Calculated properties

formula & symmetry & system & theory & remark & result & experiment \\
\hline
yttrium fluoride YF3 & P63/m, No. 176 & substitutional O impurity at the F site (O_F), optimal growth conditions for forming the defect & r2SCAN with HSE06 band edges & - & formation energy with the Fermi level at midgap 0.93 eV & - \\
R3m Sb2TeSe2(0001) on C2/m As2Te3(001) & - & - & r2SCAN+rVV10 with HSE06 band edges & this method missed its lab check & conduction band offset ΔEc (positive if lower in As2Te3) -0.53 eV & - \\
F-43m ZnSe(110) on I4/mmm Bi2O2Te(103) & - & - & r2SCAN+rVV10 with HSE06 band edges & - & conduction band offset ΔEc (positive if lower in Bi2O2Te) 1.46 eV & - \\
HgBeS2 & Pmn21 & - & r2SCAN & - & electric field gradient (EFG) Vzz at mercury nuclei -11.2 ×10²¹ V/m²; quadrupole asymmetry parameter for mercury 0.72; absolute value of eQV_zz/h at the mercury nucleus 105 MHz; highest Hg NQR frequency 56.8 MHz & - \\
barium bismuth aluminum oxide Ba2BiAlO6 & Fm-3m, No. 225 & holes & HSE06 with spin–orbit coupling & - & peak τ-scaled power factor σS²/τ at 300 K 32 ×10¹⁰ W/(m K² s); peak τ-scaled power factor σS²/τ at 600 K 56 ×10¹⁰ W/(m K² s); peak τ-scaled power factor σS²/τ at 900 K 69 ×10¹⁰ W/(m K² s) & - \\
zirconium chromium silicide Zr2CrSi2 & P4/mbm, No. 127 & - & r2SCAN & With all its spins parallel, the crystal lies 13 meV per spin above this order in r2SCAN, which is far less than in the model. So its spins don't follow the model, and none of these values can be relied on & TCW -18 K & - \\
WOBr4 & I4 & - & r2SCAN+rVV10 & - & one-dimensional r.m.s. amplitude of vibration of tungsten atoms at 298 K 0.103 Å; one-dimensional r.m.s. amplitude of vibration of oxygen atoms at 298 K 0.121 Å; one-dimensional r.m.s. amplitude of vibration of bromine atoms at 298 K 0.138 Å & - \\
pseudobrookite MgTi2O5 & - & - & r2SCAN & - & electron-polaron mass m_pol 6.9 m₀ & - \\
Cd5Te4S & R3m, No. 160 & - & HSE06 with spin–orbit coupling & - & intrinsic thermopower at 600 K -366 uV/K & - \\
potassium gadolinium iron oxide KGdFeO3 & Cmcm, No. 63 & - & r2SCAN & - & total magnon bandwidth W_mag 28 meV & - \\
monoclinic Ga2O3 & - & substitutional Br impurity at the O site (Br_O), 4i site, fractional coordinates 0.16, 0, 0.61, growth regime where this defect forms most readily & r2SCAN with HSE06 band edges & further charges may be stable & formation energy in the +1 charge state with the Fermi level at the valence band maximum -1.04 eV & - \\
barium zinc vanadium oxide Ba2ZnV2O8 & P21/c, No. 14 & at the r²SCAN equilibrium geometry & evGW0 & - & calculated band-gap energy 6.26 eV & - \\
rutile SnO2 & P42/mnm, No. 136 & substitutional Sb impurity at the Sn site (Sb_Sn), optimal growth conditions for forming the defect & r2SCAN with HSE06 band edges & further charges may be stable & formation energy with the Fermi level at midgap -1.37 eV & - \\
intermetallic Ta4Co4Ir5 & I4/m, No. 87 & - & r2SCAN with spin–orbit coupling & - & magnetocrystalline anisotropy energy per unit volume 0.40 MJ/m³; magnetocrystalline anisotropy (MCA) 0.12 meV per magnetic atom; magnetocrystalline anisotropy field μ₀H_A 2.6 T; hardness parameter κ 1.83; theoretical (BH)_max 30 kJ/m³ & - \\
intermetallic Mn2ZnGa & Pmmn, No. 59 & - & r2SCAN & - & ΔHf -0.17 eV/atom & - \\
titanium iridium telluride TiIrTe4 & P2/m, No. 10 & - & r2SCAN+rVV10 & - & absolute value of eQV_zz/h at the iridium nucleus 260 MHz; highest Ir NQR frequency 130 MHz & - \\
magnesium zinc oxide Mg3ZnO4 & Cm, No. 8 & - & r2SCAN & - & one-dimensional r.m.s. amplitude of vibration of magnesium atoms at 0 K 0.050 Å; one-dimensional r.m.s. amplitude of vibration of zinc atoms at 0 K 0.042 Å; one-dimensional r.m.s. amplitude of vibration of oxygen atoms at 0 K 0.054 Å & - \\
Ca5Te4S & Immm, No. 71 & - & HSE06 with spin–orbit coupling & - & ratio of a-axis electrical conductivity to relaxation time at 900 K without doping 2.9e-05 ×10¹⁸ per Ω m s; intrinsic electrical conductivity in the b direction divided by the relaxation time at 900 K 2.3e-05 ×10¹⁸ per Ω m s; conductivity-to-relaxation-time ratio (undoped, c direction, 900 K) 1.5e-05 ×10¹⁸ per Ω m s & - \\
zinc tungsten oxide Zn2WO4 & C2/c, No. 15 & substitutional Nb impurity at the W site (Nb_W), optimal growth conditions for forming the defect & r2SCAN with HSE06 band edges & - & formation energy with the Fermi level at midgap -0.04 eV & - \\
orthorhombic Pd3S (001)/hexagonal AlN (11-20) interface & - & - & r2SCAN+rVV10 & - & interface dipole 0.60 eV & - \\
HgCrF6 & P-1 & - & r2SCAN+U & - & average Bader charge of Hg 1.44 e; average Bader charge of Cr 2.34 e; average Bader charge of F -0.63 e & - \\
Al (111) contact to 1L arsenene & - & - & r2SCAN+rVV10 & - & vacuum level (VL) shift due to the added sheet 0.103 eV & - \\
nickel chromium sulfide Ni3CrS4 & P-43m, No. 215 & - & HSE06 & - & magnitude of the largest Cr magnetic moment within atomic spheres 1.57 μB; magnitude of the largest Ni magnetic moment within atomic spheres 1.13 μB; magnitude of the largest S magnetic moment within atomic spheres 0.12 μB & - \\
MnRuAs & P-62m & - & r2SCAN with spin–orbit coupling & - & Mn orbital moment for magnetization along the c axis 0.021 μB; Ru orbital moment for magnetization along the c axis 0.007 μB; μ_orb of Mn (spins ∥ a) 0.024 μB & - \\
cubic PbS (110)/CrVO4-type InVO4 (001) heterojunction & - & - & r2SCAN+rVV10 with HSE06 band edges & this method missed its lab check & conduction band offset ΔEc (positive if lower in InVO4) -0.94 eV & - \\
trigonal Se & P3121 & - & r2SCAN+rVV10 & - & one-dimensional r.m.s. amplitude of vibration of selenium atoms at 0 K 0.050 Å & - \\
intermetallic CaAu2Zn6 & P4/mmm, No. 123 & - & r2SCAN & - & absolute value of eQV_zz/h at the gold nucleus 235 MHz; highest Au NQR frequency 118 MHz & - \\
SrMg3(CO3)4 & R32, No. 155 & T = 300 K & r2SCAN & - & ω at 50% κph accumulation (100 nm grains) 102 cm^-1; ω at 90% κph accumulation (100 nm grains) 226 cm^-1 & - \\
InxGa1−xSb (x = 0.9375)/InxAl1−xSb (x = 0.1875) interface, coherently strained to (110)-oriented In0.5Al0.5Sb & - & - & HSE06 with spin–orbit coupling & - & valence band offset ΔEv (positive if lower in In0.1875Al0.8125Sb) 0.428 eV; calculated energy gap of In0.9375Ga0.0625Sb 0.141 eV & - \\
a-As9Sb23Se68 & - & - & a learned potential & the network and its density may be an artifact of the potential & ⟨r⟩ 2.446 & - \\
magnetoplumbite-type BaFe12O19 & - & - & r2SCAN & - & T_Curie 698 K; mean-field transition temperature TMF 1020 K; TCW -1250 K; total magnon bandwidth W_mag 183 meV; stiffness constant D in the magnon dispersion E = Dq² 511 meV Å²; exchange stiffness A 12 pJ/m & Curie temperature 450 °C (ceramic, sintered) \\
intermetallic Ti2Pd2Au & Cmcm, No. 63 & - & r2SCAN & - & electric field gradient (EFG) Vzz at gold nuclei -14.3 ×10²¹ V/m²; quadrupole asymmetry parameter for gold 0.10; absolute value of eQV_zz/h at the gold nucleus 189 MHz; highest Au NQR frequency 94.9 MHz & - \\